Computed values

We ran HSE06 ΔSCF on r2SCAN+rVV10 geometries on a P atom (bonded to 3 H, and to Hf of the surface) of intact adsorbed PH3 on hydroxylated m-HfO₂(1̄11) with terminal and bridging OH coverages of 2.3 and 2.3 nm⁻² (coverage 0.76 × 10¹⁴ cm⁻²) (remark: its lab check passed, but had no case like this) and found that its P 2p3/2 binding energy (referenced to the vacuum level of the adsorbate-free surface, calibrated to one measured line) is 136.43 eV.